Task: estimate the PBEsol result for M'-YTaO4 in P2/c (-0.75% biaxial strain in the (001) plane).
Answer: energy relative to the unstrained cell 1.387 meV/atom and mean in-plane stress, positive in tension -2.141 GPa

Q: What does Stillinger-Weber (force field) give for a sheet of ordered W₀.₅Mo₀.₅Te₂ (both in-plane lattice constants changed by +2%)?
A: The energy relative to the unstrained cell is 9.264 meV/atom and the mean in-plane stress, positive in tension is 1.936 N/m.

Task: estimate the GFN1-xTB (tight binding) result for ordered AlSb₀.₂₅As₀.₇₅ in P4̄3m (uniaxial strain ε = +3% along [001]).
Answer: energy relative to the unstrained cell 2.958 meV/atom and uniaxial stress, positive in tension 1.496 GPa

Q: What does PET-OMat-S (machine-learned potential) give for SiC7 in P-43m (+1.6% biaxial strain in the (001) plane)?
A: The energy relative to the unstrained cell is 8.095 meV/atom and the mean in-plane stress, positive in tension is 11.55 GPa.

Q: What does PET-MAD-S 1.6 (machine-learned potential) give for NbTiGe₂Si₂ in C2 (+0.8% biaxial strain parallel to (100))?
A: The energy relative to the unstrained cell is 1.954 meV/atom and the mean in-plane stress, positive in tension is 2.574 GPa.

Task: estimate the GFN1-xTB (tight binding) result for ordered In₀.₂₅Ga₀.₂₅Al₀.₅P in P4̄2m (uniaxial strain ε = -3.6% along [001]).
Answer: energy relative to the unstrained cell 5.229 meV/atom and uniaxial stress, positive in tension -1.945 GPa

Q: What does PET-OMAD-S (machine-learned potential) give for InCa₂ in Pnma (+1% biaxial strain parallel to (001))?
A: The energy relative to the unstrained cell is 1.124 meV/atom and the mean in-plane stress, positive in tension is 0.575 GPa.

Task: estimate the revPBE+D3(BJ) result for ordered In₀.₅Al₀.₅P₀.₅As₀.₅ in P3m1 (-2.4% (0001) biaxial strain, out-of-plane dimension fixed).
Answer: energy relative to the unstrained cell 15.06 meV/atom and mean in-plane stress, positive in tension -4.484 GPa

Q: What does r²SCAN+rVV10 give for SnGeSb₂Te₅ in R3m (-2.4% biaxial strain parallel to (0001))?
A: The energy relative to the unstrained cell is 9.288 meV/atom and the mean in-plane stress, positive in tension is -1.872 GPa.

Task: estimate the PBEsol result for PdPt₃Co₂Si₃ in Amm2 (uniaxial strain ε = +2.25% along [100]) (remark: doubtful).
Answer: energy relative to the unstrained cell 1.557 meV/atom and uniaxial stress, positive in tension 1.755 GPa

Task: estimate the MACE-MPA-0 (machine-learned potential) result for Al₂Ga₄Sb₂PN₃ in Pm (uniaxial strain ε = +1.6% along [001]).
Answer: energy relative to the unstrained cell 1.265 meV/atom and uniaxial stress, positive in tension 1.324 GPa

Q: What does PBE+D3 give for rock-salt aluminum nitride (uniaxially strained by +2% along [111], zero transverse strain)?
A: The energy relative to the unstrained cell is 6.739 meV/atom and the uniaxial stress, positive in tension is 13.30 GPa.

Task: estimate the PBE result for ordered Zn₀.₅Cd₀.₅SnO₃ in R3 (uniaxial strain ε = +1.2% along [0001]).
Answer: energy relative to the unstrained cell 0.534 meV/atom and uniaxial stress, positive in tension 1.539 GPa

Q: What does CHGNet 0.3.0 (machine-learned potential) give for zinc metasilicate in C2/m (-2.4% biaxial strain parallel to (010))?
A: The energy relative to the unstrained cell is 11.28 meV/atom and the mean in-plane stress, positive in tension is -8.169 GPa.

Task: estimate the PBEsol result for SnPbSc₂O₆ in R3 (under +6.75% shear between [11̄00] and [112̄0]).
Answer: energy relative to the unstrained cell 11.66 meV/atom and shear stress 4.266 GPa

Task: estimate the PBEsol result for aluminum arsenide (-4.5% biaxial strain parallel to (110)).
Answer: energy relative to the unstrained cell 43.63 meV/atom and mean in-plane stress, positive in tension -6.801 GPa

Q: What does LDA give for ZrCdCSe in P3m1 (uniaxial strain ε = +2% along [0001])?
A: The energy relative to the unstrained cell is 2.042 meV/atom and the uniaxial stress, positive in tension is 1.487 GPa.

Q: What does PBEsol give for lead metastannate in Amm2 (+1.5% biaxial strain parallel to (010))?
A: The energy relative to the unstrained cell is 4.162 meV/atom and the mean in-plane stress, positive in tension is 3.429 GPa.

Task: estimate the GFN1-xTB (tight binding) result for 2H-WSSe (+2% (0001) biaxial strain, out-of-plane dimension fixed) (remark: doubtful: it relaxed to a cell whose proportions differ from the given one's by over 8%).
Answer: energy relative to the unstrained cell 9.577 meV/atom and mean in-plane stress, positive in tension 4.138 GPa

Task: estimate the PET-OMat-S+D3(BJ) (machine-learned potential) result for ordered Ge₀.₅Sn₀.₂₅Si₀.₂₅O₂ in Pm (+1% biaxial strain parallel to (001)).
Answer: energy relative to the unstrained cell 2.258 meV/atom and mean in-plane stress, positive in tension 3.595 GPa

Q: What does MACE-MPA-0 (machine-learned potential) give for AlMn₃Mg₂Se₈ in R3̄m (+2% biaxial strain parallel to (112̄0))?
A: The energy relative to the unstrained cell is 5.327 meV/atom and the mean in-plane stress, positive in tension is 1.832 GPa.

Q: What does MEAM (force field) give for Fe3Co5 in Amm2 (-2.4% biaxial strain in the (001) plane)?
A: The energy relative to the unstrained cell is 13.85 meV/atom and the mean in-plane stress, positive in tension is -8.235 GPa.

Q: What does PBEsol give for pyrochlore lanthanum dititanate (uniaxial strain ε = +1% along [110])?
A: The energy relative to the unstrained cell is 0.924 meV/atom and the uniaxial stress, positive in tension is 2.379 GPa.

Q: What does PET-OMat-S (machine-learned potential) give for SnPbSi4Ge6 in Pm (-4.5% biaxial strain in the (010) plane)?
A: The energy relative to the unstrained cell is 42.47 meV/atom and the mean in-plane stress, positive in tension is -6.181 GPa.

Task: estimate the GFN1-xTB (tight binding) result for Bi₃TeSe₂ in P3̄m1 (+1.5% biaxial strain parallel to (0001)).
Answer: energy relative to the unstrained cell 2.325 meV/atom and mean in-plane stress, positive in tension 0.878 GPa

Task: estimate the SevenNet-l3i5 (machine-learned potential) result for TiGe₂O₆ in C2 (-2% biaxial strain parallel to (010)).
Answer: energy relative to the unstrained cell 2.307 meV/atom and mean in-plane stress, positive in tension -1.129 GPa

Task: estimate the PET-OMat-S (machine-learned potential) result for Ga₂InN₃ in Cm (+3% biaxial strain parallel to (001)).
Answer: energy relative to the unstrained cell 21.57 meV/atom and mean in-plane stress, positive in tension 8.345 GPa

Task: estimate the r2SCAN result for Zn6S5Se in P-4m2 (+4.5% uniaxial strain along [110], other dimensions held) (remark: doubtful: it includes the strain energy of another functional's geometry).
Answer: energy relative to the unstrained cell 5.378 meV/atom

Task: estimate the PET-OMAD-S (machine-learned potential) result for a sheet of SnZrSe₃Te (both in-plane lattice constants changed by -1.5%).
Answer: energy relative to the unstrained cell 4.032 meV/atom and mean in-plane stress, positive in tension -1.039 N/m

Q: What does PET-OMat-S (machine-learned potential) give for NiPdGeSi in Pmc2₁ (uniaxial strain ε = +1.2% along [100])?
A: The energy relative to the unstrained cell is 0.260 meV/atom and the uniaxial stress, positive in tension is 0.481 GPa.

Q: What does PET-OMat-S (machine-learned potential) give for Mg3Cd4SeTe6 in Cm (-1% biaxial strain in the (001) plane)?
A: The energy relative to the unstrained cell is 1.024 meV/atom and the mean in-plane stress, positive in tension is -0.476 GPa.

Task: estimate the rigid-ion Morse (force field) result for ordered Mg₀.₅Zn₀.₅O in P3m1 (uniaxial strain ε = -1% along [0001]).
Answer: energy relative to the unstrained cell 0.241 meV/atom and uniaxial stress, positive in tension -0.626 GPa